formula	space group	theory	result
LuRu2	Fd-3m	SevenNet-l3i5 (machine-learned potential)	atomic volume 17.4 Å³ per atom
Zr2TiSiO8	C222	PET-OMAD-S (machine-learned potential)	min. optical phonon freq. at Γ (imag. as negative) -35.78 cm⁻¹